First-principles data

1. BAsO$_3$ (P2$_1$3, No. 198): r2SCAN heat of formation -1.9 eV atom⁻¹